First-principles data

[HISS] interstitial O near the interface of amorphous Al2O3 on amorphous InGa3Zn2O8, 1.6 Å into the amorphous InGa3Zn2O8 from interface 2, bonded to 1 O at charge +2, bonded to 2 Ga + 1 Zn at charge -2 (remark: one site in one model; includes a wider rearrangement of the stack; not converged with the cell's size; the same calculation in HSE06 missed its lab check): Hubbard U of the defect level, U_eff, with q = +1 as the middle charge state = 0.41 eV